Simulation summary

hydroxyl-covered monoclinic ZrO2(-111) with a bridging OH density of 4.5 × 10¹⁴ cm⁻², Ti atom (bonded to 4 Cl, and to 2 O of the surface) of intact adsorbed TiCl4, θ = 0.75 nm⁻²
functional: r2SCAN+rVV10
remark: a bond of the surface opens
minimum Ti–Cl bond length: 2.26 angstrom
longest Ti–Cl bond length: 2.49 angstrom
shortest adsorbate–surface Ti–O distance: 1.94 angstrom
longest adsorbate–surface Ti–O bond: 1.98 angstrom
vertical distance above the highest heavy atom of the adsorbate-free surface: 1.2 angstrom